First-principles data

## LaMg4Al2 (Cmmm)
r²SCAN results
absorption cross section per particle volume (C_abs/V) for a small sphere immersed in water, 400 to 700 nm: 12 μm²/μm³
absorption cross section per particle volume (C_abs/V) for a small sphere immersed in water, 700 to 1350 nm: 4.0 μm²/μm³

## Cr3Mn2N (P41)
r²SCAN results
Cr 3d contribution to N(E_F) in states per eV per Cr atom: 0.37
Mn 3d contribution to N(E_F) in states per eV per Mn atom: 0.26
N 2p contribution to N(E_F) in states per eV per N atom: 0.094

## Fe2TiGe (P4/mmm)
r²SCAN results
magnetization: 0.93 T
Fermi-level spin polarization: -7 %

## NaBa3MoO6 (C2/c)
r2SCAN+U results
net magnetization: 0.1 Bohr magnetons per atom

## ZrCu2Ge2 (I4/mmm)
r²SCAN results
imaginary part of the interband dielectric function at 0.5 eV: 57
imaginary part of the interband dielectric function at 0.75 eV: 43
imaginary part of the interband dielectric function at 1 eV: 35
imaginary part of the interband dielectric function at 1.25 eV: 31
imaginary part of the interband dielectric function at 1.5 eV: 28
imaginary part of the interband dielectric function at 2 eV: 20

## SrCa2F6 (I4/mmm)
HSE results
computed bandgap: 9.2 eV

## CaAu7Ga2Sn2 (Cmmm)
r²SCAN results
electric field gradient (EFG) V_zz at calcium nuclei: 1.21 ×10²¹ V/m²
Ca-site field-gradient asymmetry parameter: 0.78
Ca quadrupolar coupling magnitude: 1.20 MHz
max. NQR freq. (Ca): 0.240 MHz
electric field gradient (EFG) V_zz at gallium nuclei: -2.15 ×10²¹ V/m²
Ga-site field-gradient asymmetry parameter: 0.26

## BaNiS2 (P4/nmm)
r²SCAN results
solar energy absorption of an opaque layer: 72 %
fraction of daylight transmitted by a 10-nm-thick film: 73 %
average interband ε₂ between 800 and 2500 nm: 6.1

## SrMgPdGa2 (Imm2)
r²SCAN results
spectral width of the hyperbolic regime: 0.00 eV
average interband ε₂ between 800 and 2500 nm: 31

## Y2Ag4Zn3 (Fmmm)
r²SCAN results
spectral width of the hyperbolic regime: 0.00 eV
average interband ε₂ between 800 and 2500 nm: 40

## Ba2Zn2SnAs4 (C2/m)
r2SCAN+rVV10 results
Ba 5p orbital occupancy per atom: 6.0
E_F-referenced center of mass of the occupied Ba 5p partial DOS: -13.42 eV
Zn 3d orbital occupancy per atom: 10
E_F-referenced center of mass of the occupied Zn 3d partial DOS: -7.28 eV
Sn 5s orbital occupancy per atom: 1.8
E_F-referenced center of mass of the occupied Sn 5s partial DOS: -6.28 eV

## MnInZrS3 (Cmcm)
r²SCAN results
modulus of elasticity in shear: 22.6 GPa
elastic modulus (E): 55.5 GPa
Poisson's ratio (μ): 0.23
theoretical density: 4.58 g/cm3
bulk modulus (K): 27.4 GPa
universal anisotropy index (5G_V/G_R + K_V/K_R − 6): 2.2